Calculated properties

Within r2SCAN, O diffusion along the Σ5 (310)[001] symmetric tilt grain boundary in fcc Cu (remark: this method missed its lab check) is found to have an E(substitutional O) − E(most stable O state there) of 0.21 eV and a ΔE(O_i) relative to the most stable O state there of 0.00 eV.
An interstitial Ti atom in cuprite Cu2O was studied in HSE06 (remark: a lower state may be missing; this method missed its lab check on levels), where its 0–0 transition energy for electron capture starting from charge state +3 equals 1.33 eV, its lattice relaxation energy for electron capture by the +3 charge state equals 0.69 eV, its mean phonon energy Eph for capture of an electron by the +3 charge state equals 17 meV, its S (Huang–Rhys, lower bound) for e⁻ capture at q = +3 equals 41.2, its configuration-coordinate crossing-point barrier for electron capture by the +3 charge state equals 0.15 eV and its emission peak energy for radiative electron capture in charge state +3 equals 0.65 eV.
Hf(NEtMe)4 adsorbed on hydroxylated bixbyite Y2O3(111), with 3.1 bridging OH per nm² (molecular adsorption, coverage 0.52 nm⁻²) was studied in r2SCAN+rVV10 (remark: at best metastable, as a reacted form is lower in r2SCAN+rVV10; a bond of the surface opens), where its adsorbate charge state from Bader charge analysis (net charge, electron gain negative) equals -0.15 e and its E_vac(after adsorption) − E_vac(before adsorption) equals 0.23 eV.
Within BEEF-vdW on rescaled rev-vdW-DF2 geometries, Ru substituting for one Si atom at a depth of 2.7 Å in Si-terminated IrSi(011) (indices refer to a cell with b < a < c) (remark: the same calculation in rev-vdW-DF2 missed its lab check on pure metals; a whole plane shifted sideways, so it may depend on the slab's size; reference state: a whole plane shifted sideways, so it may depend on the slab's size) is found to have an energy of the impurity at this site relative to the same kind of site 4.5 Å deep (negative means more stable here) of 0.26 eV.
Within rev-vdW-DF2, the band of the antisymmetric Hf-Cl stretch of Cl bonded to Hf (2 modes per cell) at the reacting site after the step Si-H* + HfCl4 → Si-HfCl3* + HCl on H-passivated Si0.5Ge0.5(100)-2×1 surface with one H atom per dimer atom (1.2 nm² per periodic cell) (remark: one random arrangement of the alloy; the product may have lower forms) is found to have an average length of the bonds undergoing the stretching vibration of 2.314 angstrom.
Within a mean-field microkinetic model on optB88-vdW//rev-vdW-DF2 (worse than guessing on published processes), thermal ALD of NbSi2 on Si-terminated NbSi2(10-12) from NbH3Cp2, then SiH3CH3 (doses: 10 Pa for 2 s then 100 Pa for 10 s, with 5 s purges) (remark: this model missed its lab check; the model has no sink for the precursor's carbon, so any that stays limits growth; saturation is unsure, as dense layers rebuild the surface; no growth of NbSi2, with solid SiC favoured; that may be false, as this functional puts deposition too far uphill; not yet steady) is found to have a net growth per cycle (GPC) of Nb at 400 °C of 0.00 atoms/nm² and a net growth per cycle (GPC) of Si at 400 °C of 0.00 atoms/nm².
gaseous CH3CH2CHCH2 was studied in PBE0-D3(BJ), where its magnitude of the electric dipole moment, μ equals 0.52 D, its HOMO energy (E_HOMO) equals -7.34 eV, its calculated H-L gap equals 7.23 eV, its zero-point vibrational energy equals 285.4 kJ/mol and its entropy S°(T) at T = 298 K equals 292 J/(mol K).
Within LDA, Ba-doped SrTiO3 perovskite (1 Ba replacing Sr per 4 f.u.) ((001) film clamped to the lattice of LaNiO3, space group Cmm2, pseudocubic axes a ≤ b, single domain at 0 K and fixed strain) (remark: the same calculation in r2SCAN+rVV10 missed its lab check; for one orientation of the dopants; the cell is polar, so this may be a frozen ferroelectric's response; omits the quantum motion that keeps real SrTiO3 non-polar) is found to have an avg. static dielectric constant κ of 56.9, a total (electronic + ionic) out-of-plane dielectric constant of 37.1, an a-axis static dielectric constant of 61.9, an εb(0) of 71.6 and a static εr along c of 37.1.
the bond scission of adsorbed CH2OH that gives CHOH* and H* on rhodium (211) was studied in RPBE//rev-vdW-DF2, where its activation energy from the adsorbed reactant equals 0.21 eV.
A surface O atom (bonded to Si, and to Si of the adsorbate; 0.4 Å below the adsorbate-free surface's top heavy atom) beside the adsorbed product of the step O-H* + SiHCl3 → O-SiHCl2* + HCl on amorphous SiO2 with 4.1 OH groups/nm² (coverage 0.69 × 10¹⁴ cm⁻²) was studied in PBEsol ΔSCF on r2SCAN+rVV10 geometries (remark: its lab check passed, but had no case like this; one small patch, and a learned potential made the glass; the surface is metastable, as it has a lower form; the product may have lower forms), where its oxygen 1s ionisation energy referred to the adsorbate-free surface's vacuum level after calibration against a single measured line equals 538.49 eV and its ΔBE(O 1s) vs. the substrate peak equals 0.33 eV.
N on O's site next to N on O's site in β-Ga2O3 (space group C2/m) (charge +1, spin 1/2, on the O site with 3 Ga at a mean 1.87 Å and the O site with 3 Ga at a mean 1.87 Å, about C2h symmetry) was studied in HSE06 (remark: this charge is never the stable one), where its N↑ − N↓ summed over all Ga atoms equals 0.09 electrons, its N↑ − N↓ summed over all N atoms equals 0.77 electrons and its N↑ − N↓ summed over all O atoms equals 0.14 electrons.
TiCl4 adsorbed on GaN(0001), with H on three in four of the top Ga atoms (molecular adsorption, coverage 0.95 nm⁻²) was studied in r2SCAN+rVV10 (remark: the slab has an unscreened polarization field; a bond of the surface opens), where its adsorbate charge state from Bader charge analysis (net charge, electron gain negative) equals -0.09 e and its E_vac(after adsorption) − E_vac(before adsorption) equals -0.24 eV.